{"formula": "Sr₃LaO₄", "sg": "P4/mmm", "xc": "r2SCAN, for the best-conducting or the mean polarisation", "ħω at interband Im ε = 1 (best-conducting or mean polarization) [eV]": 2.39, "ħω_p of the lowest plasmon (most conductive polarisation or polarisation average) [eV]": 1.80}
{"formula": "simple cubic barium bismuth oxide", "xc": "r2SCAN, for the best-conducting or the mean polarisation", "ħω at interband Im ε = 1 (best-conducting or mean polarization) [eV]": 2.73, "ħω_p of the lowest plasmon (most conductive polarisation or polarisation average) [eV]": 1.80}